Q: What does r2SCAN meta-GGA give for SnO2 in Pbca (remark: without LO-TO splitting)?
A: The highest phonon wavenumber at q = 0 (without LO–TO splitting) is 740 cm^-1.
As measured, SnO2 (rutile, P42/mnm) has a highest zone-centre phonon of 782 cm⁻¹ (single crystal, B2g).

Task: estimate the HSE06+D3(BJ) result for TiHf2Se3S3 in P1.
Answer: V/N 21.5 A^3/atom

Task: estimate the vdW-DF3-opt1 result for GeSi3 in R3m (+0.8% biaxial strain in the (0001) plane).
Answer: V/N 21.0 A^3/atom

Q: What does PET-MAD-S 1.6 (machine-learned potential) give for GaHgPdBa in R3m?
A: The compression modulus is 51 GPa.

Task: estimate the GGA-PBEsol result for Pt5Ag3 in Amm2.
Answer: V/N 15.6 A^3/atom

Task: estimate the r2SCAN meta-GGA result for V2HfB6 in P6/mmm.
Answer: phonon contribution to the basal-plane electrical resistivity at 300 K 11.92 μΩ cm, e-ph resistivity at 300 K (I ∥ c) 10.15 μΩ cm, electron-phonon coupling strength λ 0.311 and electron mean free path (EMFP) at 300 K 9.418 nm

Task: estimate the r2SCAN+rVV10 result for PdPt2Ni in P4/mmm.
Answer: total magnetic moment per atom 0.50 μB/atom

Q: What does GW (G0W0 from PBE) give for TlBa2IO6 in R3 (lattice parameters set to Sr2TlIO6 values)?
A: The calculated direct gap E_g,dir is 3.525 eV.